{"compound": "CdPbO3(10-11) slab", "space_group": "R-3", "system": "d_slab = 9.3 Å", "method": "LAK", "remark": "doubtful: it includes the strain energy of another functional's geometry", "surface energy [J/m^2]": 1.24}
{"compound": "BaZrIr(100) slab", "space_group": "P4/nmm", "system": "d_slab = 14.0 Å", "method": "r²SCAN+SOC", "surface energy [J/m^2]": 1.04}